According to PBE+D3(BJ), SnIn2BiCu2Au3 [No. 156] (remark: doubtful: the cell and its end members may not have kept one structure) has an energy relative to the composition-weighted average of Au3Bi3In2Sn and Au3Cu3In2Sn in their P3m1 forms of 17.82 meV/atom.